DFT results

Within r²SCAN+rVV10, the band of the torsion of OH bonded to Mo (one mode per cell) at the reacting site after the step O-MoCl4* + H2O → O-MoCl3(OH)* + HCl (earlier: MoCl5 binds at O-H and loses Cl as HCl) on low-cristobalite SiO$_{2}$(101) (single-silanol coverage: 4.9 nm⁻²) (1.6 nm² cell) (remark: such values missed their lab check in r2SCAN+rVV10; the product may have lower forms; less sure, as it couples to atoms that were held) is found to have a harmonic wavenumber of 782 cm-1 and a harmonic wavenumber with D in place of H of 569 cm-1.
Ba on Hf's site next to interstitial H in monoclinic HfO2 (P21/c) (charge -3, C1 symmetry, local vibrational mode: the highest of 3) was studied in DFT (r2SCAN) (remark: may depend on the cell's size and k-points), where its harmonic wavenumber equals 1334 cm-1 and its harmonic wavenumber (D in place of the defect's H) equals 960 cm-1.